[DFT-PBEsol] AlScO₃ (space group #8): mean electron effective mass = 0.70 electron masses
[DFT-PBE] Ca5ZnO6 (space group P-3m1): mean electron effective mass = 0.69 electron masses
[DFT-PBE] Mn₂Ca₃O₇ (space group #63), uniaxial strain ε = -1.2% along [001]: mean electron effective mass = 1.03 electron masses
[DFT-PBEsol] GaScMgO₄ (space group #160), (0001) plane strained biaxially by -1.5%: mean electron effective mass = 0.41 electron masses
[DFT-r2SCAN] Al₆N₅P (space group #8): mean electron effective mass = 0.28 electron masses
[DFT (LDA)] HfSi₂C₃ (space group #156) (remark: doubtful): mean electron effective mass = 0.66 electron masses
[DFT-PBEsol] SnMg₂SiAs₄ (space group #5): mean electron effective mass = 0.08 electron masses
[GLLB-SC] Ba2ScNbO6 (space group P4/mmm): mean electron effective mass = 0.59 electron masses